Computed values

Compound & Symmetry & Method & Result \\
\hline
monoclinic Ba₂NpMoO₆ & No. 12 & r2SCAN+U & electron band mass 4.30 m_0 \\
K2TcN3 & Cmcm & DFT-HSE06 & calculated E_gap 1.21 eV \\